[binary-encounter-Bethe (BEB) theory on Hartree-Fock orbitals with an ωB97M-V threshold] gaseous TeH(SiH3), name: hydrido(silyl)tellurium (remark: not checked against measurements): total electron impact ionisation cross-section at 70 eV = 9.99 Å², total electron impact ionisation cross-section at 100 eV = 9.09 Å², total electron impact ionisation cross-section at 200 eV = 6.54 Å², total electron impact ionisation cross-section at 500 eV = 3.56 Å², total electron impact ionisation cross-section at 1000 eV = 2.09 Å²
[ωB97M-V//ωB97X-D3(BJ)] gaseous Fe(CO)3(OH2), name: aquatricarbonyliron: Fe 3d character of the orbital vacated on vertical ionization = 59 %, C 2p character of the orbital vacated on vertical ionization = 20 %, O 2p character of the orbital vacated on vertical ionization = 16 %, root-mean-square radius of the orbital emptied on vertical ionisation = 1.6 Å
[ωB97M-V//r2SCAN+rVV10] bare anatase TiO2(101), etch step *TiCl3 + HCl(g) → *TiCl3-Cl + H (on 1 O) (HCl splitting its H-Cl bond; once the site has reacted with 3 HCl), 1.16 nm² cell (remark: not checked against measurements): adsorption energy of the reactant in the initial state, negative when bound = -0.66 eV
[ωB97M(2)//PBE0-D3(BJ)] gas-phase reaction SiF3(OMe) → SiF2(OMe) + F: bond dissociation energy at 298 K (as an enthalpy) = 678.2 kJ mol⁻¹
[HSE06 on r2SCAN geometries] amorphous In-Ga-Zn oxide (In:Ga:Zn = 1:4:1), Ga atom (bonded to 4 O; 3.89 Å from the defect) at interstitial H (charge -1; as H on metal; nearest metals Ga at 1.6 Å, Ga at 1.7 Å, Ga at 2.9 Å, Ga at 3.1 Å and Ga at 3.2 Å) (remark: such values missed their lab check; a learned potential made the glass; usually not the lowest form at this charge): ⁷¹Ga C_Q = -18.1 MHz
[rev-vdW-DF2//r2SCAN+rVV10] clean (110) surface of tungsten, tetrakis(dimethylamido)hafnium adsorbed on a full inhibitor layer of butanal (bound by butanal → C4H7O* + ½ H2; 4.0 per nm²), 1.48 nm² cell (remark: not checked against measurements): non-dissociative adsorption energy (negative if bound) = -0.57 eV
[PBEsol ΔSCF on r2SCAN+rVV10 geometries] β-Si3N4(0001) with 6.0 NH2 and 6.0 NH per nm², Hf atom (in C6H16HfN2; bonded to 2 N, and to 3 N of the surface) of the adsorbed product of the step N-H* + N-Hf(NEtMe)3* → (N)2Hf(NEtMe)2* + HNEtMe (earlier: Hf(NEtMe)4 binds at N-H and loses NEtMe as HNEtMe), coverage 0.67 per nm² (remark: its lab check passed, but had no case like this; its calibration, in a metal, may not carry over; the product may have lower forms; less sure for a transition metal in a compound): binding energy E_b of the hafnium 4f7/2 level with respect to the vacuum level of the surface without adsorbates (calibrated to one measured line) = 18.93 eV
[rev-vdW-DF2] bare Mo(110), ordered monolayer of the thiol C11H24S (R-SH → RS* + ½ H2, R = undecyl), 4.77 molecules per nm², 1 per cell (remark: this kind of calculation missed its lab check; such tilts were far too large): tail tilt angle θ from the surface normal = 34 deg
[rev-vdW-DF2 on r2SCAN+rVV10 geometries] single Ga atom on free-standing ML 1H-MoS2 with a pair of nearest-neighbour vacant S columns (remark: the same calculation in r2SCAN+rVV10 missed its lab check): binding energy at the most stable site, relative to the free atom (positive = bound) = 2.65 eV, energy at the top of the pass-through barrier, relative to the atom far from the sheet = -1.09 eV, energy at the global minimum site vs. adatom on the pristine sheet = -1.34 eV, energy at the top of the pass-through path measured from the adatom state on the pristine monolayer = 0.22 eV
[one-shot HSE06 on r2SCAN+rVV10 orbitals and geometries] unsupported (001) nanosheet comprising 6 cationic layers of m-HfO2 (P21/c), with 1 × (3 O replaced by 2 N) on each face per 26 Å² cell (remark: not checked against measurements; the k-mesh can miss a band edge): electron affinity (EA) based on the bulk conduction band edge, averaged over the top and bottom surfaces = 3.08 eV
[r2SCAN with half a core hole] low-density a-InGaZnO4 model with ρ = 5.24 g·cm⁻³, O atom (of a hydroxyl; neighbours Ga at 1.88 Å (which has 4 O), In at 2.15 Å (5 O); H at 0.966 Å; 0.97 Å from the defect) at interstitial H (charge +1; as a hydroxyl; nearest metals Ga at 2.4 Å, In at 2.6 Å, Zn at 3.2 Å, Zn at 3.4 Å and Ga at 3.8 Å), 1 eV broadening, energy scale calibrated to ZnO's measured peak (remark: such values missed their lab check; a learned potential made the glass; the structure isn't a minimum in HSE06): photon energy at which the O K-edge absorption cross section first reaches 0.25 Mb = 534.46 eV, O K-edge XAS centroid (528–548 eV) = 540.62 eV, O K-edge XAS peak position (1st of 4 peaks) = 536.7 eV, energy of the 2nd of 4 peaks in the O K-edge XANES = 538.5 eV, O K-edge XAS peak energy E_peak (3rd of 4) = 541.2 eV, E_peak (O K-edge XAS, peak 4 of 4) = 546.9 eV
[r2SCAN-D4//ωB97X-D3(BJ)] gas-phase conversion of MoCl4 to MoCl3I via protonolysis by HI with release of HCl (remark: the same calculation in ωB97M-V missed its lab check on activation energies): TS enthalpy relative to isolated reactants (triplet surface, T = 298 K) = 53.4 kJ mol⁻¹
[r2SCAN with HSE06 band edges] cassiterite (SnO2), substitutional Ag impurity at the Sn site, in the growth that favours it most, with chemical potentials relative to the elements of 0 eV for Ag and -3.41 eV for Sn (remark: not checked against measurements): formation energy in the +1 charge state with the Fermi level at the valence band maximum = 2.56 eV, formation energy in the 0 charge state with the Fermi level at the valence band maximum = 3.76 eV, formation energy in the -1 charge state with the Fermi level at the valence band maximum = 5.58 eV, formation energy in the -2 charge state with the Fermi level at the valence band maximum = 8.80 eV, defect formation energy with E_F halfway between the VBM and CBM = 3.76 eV
[BEEF-vdW on rev-vdW-DF2 geometries] pristine (111) facet of Cu, ordered monolayer of the amine C4H11N (R-NH2 → RNH2*, R = butyl), 3.64 molecules per nm², 1 per cell (remark: not checked against measurements): grafting energy per molecule from the vapour onto the ungrafted surface (favourable when negative) = -0.45 eV, substrate work function before coating = 4.98 eV
[r2SCAN meta-GGA] one additional H atom incorporated in an amorphous Ti42Si8N50 matrix, in one cell, at the most stable site, with nearby atoms Ti 2.06, Ti 2.08, Ti 2.16, Ti 2.27 Å away (remark: a learned potential made the glass): Bader effective charge of H = -0.60 e, approximate partial volume of H = 0.1 Å³, largest displacement of any host atom (here Ti) = 0.13 Å
[HSE06 on r2SCAN geometries] In-Ga-Zn oxide (amorphous, 3:1:1 metal atomic ratio), Zn atom (bonded to 4 O at 1.92 to 2.03 Å), defect-free, quenched sample 3 (remark: such values missed their lab check; a learned potential made the glass; the sign means little, as η is near 1): ⁶⁷Zn quadrupolar coupling constant C_Q = -12.2 MHz